{"formula": "initially unpassivated silver (111) surface with sulfur adsorbed to an areal density of 10.4 atoms/nm²", "case": "cell area 0.86 nm²", "xc": "rev-vdW-DF2//r2SCAN+rVV10", "remark": "a rebuilt layer, which a real surface needn't reach; r2SCAN+rVV10 missed its lab check on level shifts", "work function [eV]": 5.29, "work function change relative to the unmodified surface [eV]": 0.55}
{"formula": "substitutional Ti on Ni sites at the NiAl(110)/3C-SiC(111) interface (Si-terminated SiC)", "case": "1 solute per 1.16 nm², 10:14 surface unit cell match, twist angle 10.9°, SiC strain 1.4% and -0.6%", "xc": "GGA-PBEsol", "remark": "the same calculation in r2SCAN missed its lab check; an idealized interface, with no sites tried inside the SiC; includes a transfer of charge that parted faces wouldn't have", "Rice-Wang strengthening energy per solute atom (positive = strengthening, negative = embrittling), solute remaining on the SiC surface [eV]": 1.23}
{"formula": "monoclinic ZrO2", "sg": "P21/c", "case": "N on the O site complexed with Sr on the Zr site, charge +2, spin 1/2, on the O site with 3 Zr at a mean 2.09 Å, about C1 symmetry, nucleus: O with 4 Zr at 2.13 to 2.28 Å, 2.55 Å from the atom with the most spin", "xc": "r2SCAN on HSE06 geometries", "remark": "in a test radical the isotropic part was over 25% off the all-electron value", "isotropic hyperfine parameter a for ¹⁷O [MHz]": -10.4, "anisotropic ¹⁷O hyperfine coupling constant b (A∥ = a + 2b) [MHz]": -3.59}
{"formula": "CH2CHCH2 on Al-terminated NiAl(100)", "xc": "rev-vdW-DF2", "sum of net atomic Bader charges over the adsorbate [e]": -1.95, "work function change upon adsorption at one adsorbate per 1.0 nm² [eV]": 0.09, "highest-frequency harmonic mode of the adsorbate [cm^-1]": 2944}
{"formula": "amorphous indium gallium zinc oxide with an atomic ratio of In:Ga:Zn = 2:1:3", "case": "O atom (bonded to 1 In, 1 Ga and 1 Zn at 1.85 to 2.09 Å), quenched sample no. 4, free of defects", "xc": "HSE06 on r2SCAN geometries", "remark": "such values missed their lab check; a learned potential made the glass", "¹⁷O quadrupolar coupling constant C_Q [MHz]": -5.99}
{"formula": "cubic Rh", "sg": "Fm-3m", "case": "(111) cleavage through a layer of interstitial H, 8.0 H atoms/nm² (1 per 2 primitive surface cells), charge-neutral supercell, cleaved between atomic layers 2.19 Å apart", "xc": "RPBE on rescaled r2SCAN geometries", "remark": "not checked against measurements", "ideal work of separation to form two relaxed surfaces [J/m^2]": 2.76}
{"formula": "OH-covered monoclinic HfO2(-111) (2.3 terminal OH nm⁻², 2.3 bridging OH nm⁻²)", "case": "band of the O-H stretch of OH bonded to two Hf (one mode per cell) at the reacting site after the step O-H* + O-MoO2Cl* → (O)2MoO2* + HCl (earlier: MoO2Cl2 binds at O-H and loses Cl as HCl), simulation cell of 1.3 nm²", "xc": "GGA-PBEsol", "remark": "such values missed their lab check in r2SCAN+rVV10; other bonds also changed, which the equation doesn't show; the product may have lower forms", "ω_harm [cm^-1]": 3733}
{"formula": "perovskite BaZrO3 with 2 Al for Zr and 1 O vacancy in 8 formula units", "case": "lowest arrangement found, stress-free, space group Amm2, pseudocubic axes a ≤ b ≤ c", "xc": "r2SCAN+rVV10", "remark": "not checked against measurements; its symmetry isn't settled; includes local shifts around the defects", "mean polar off-centring of zirconium along the a axis [Å]": 0.000, "average b-axis polar displacement of zirconium atoms [Å]": 0.000, "mean Zr polar displacement ⟨u_c⟩ [Å]": 0.000, "ionic contribution to the polarization based on formal charges [μC/cm²]": 0.0}
{"formula": "alpha-Al2O3", "sg": "R-3c", "case": "La on Al's site next to Si on Al's site, in its lowest form at each charge", "xc": "r²SCAN", "remark": "not checked against measurements", "relaxation volume at charge +1, Fermi level at the top of the valence band [Å3]": 15.2, "relaxation volume in charge state +1 with the Fermi level at the conduction band minimum [Å3]": 23.1, "dE_f/dε_∥ ((001) biaxial strain, tension positive, charge state +1, E_F = E_VBM) [meV/%]": -437, "dE^f/dε under [100] uniaxial tension, charge state +1, E_F = E_V [meV/%]": -154}
{"formula": "dissociation of adsorbed Si2H6 into 2 adsorbed SiH3 on the Si-terminated NiSi2(111) surface precovered with 9.5 Cl per nm²", "case": "A = 1.15 nm²", "xc": "harmonic transition-state theory on optB88-vdW//rev-vdW-DF2", "remark": "the same calculation in rev-vdW-DF2 missed its lab check on clean surfaces' barriers; the surface itself rearranges; the layer rearranges into a higher form than its reference, and a lower one may exist; no saddle, and the path may rise further", "lg(k_fwd/s⁻¹) at 200 °C": -23.4, "lg(k_fwd/s⁻¹) at 300 °C": -17.0, "lg(k_fwd/s⁻¹) at 400 °C": -12.5, "log10 of the reverse rate coefficient in s⁻¹ per surface site at 300 °C, for unit coverages of the reacting species": -5.3, "log10 of the reactive sticking probability at 300 °C, assuming no blocking by the layer": -28.8}
{"formula": "solid Mn(C10H27Si3)(C9H21Si2) (C10H27Si3 has SMILES C[Si](C)(C)[C-]([Si](C)(C)C)[Si](C)(C)C, C9H21Si2 has SMILES C[Si](C)(C)C=C[CH-][Si](C)(C)C)", "case": "molecular crystal, space group P-1, 2 formula units per primitive cell", "xc": "r2SCAN+rVV10//rev-vdW-DF2", "remark": "the same calculation in rev-vdW-DF2 missed its lab check on differences between like compounds; melting and decomposition are ignored", "decimal logarithm of the saturated vapour pressure in Pa at 25 °C": -5.5, "decimal logarithm of the saturated vapour pressure in Pa at 125 °C": 0.4, "decimal logarithm of the saturated vapour pressure in Pa at 175 °C": 2.4, "decimal logarithm of the saturated vapour pressure in Pa at 225 °C": 3.9, "T_sub(P_vap = 1 Torr) [K]": 441}
{"formula": "first intermediate in the aqueous cleavage of the Si-N bond of Si(OH)3-NHSi(OH)3 (a cluster model of silicon nitride) by OH⁻ with N(CH3)4⁺", "case": "3 further explicit waters, etchant at 1 mol/L, its parts already together, associative path; at this point: adduct", "xc": "B3LYP-D4/C-PCM", "interatomic distance r(Si-N) for the bond to the departing group [Å]": 1.754}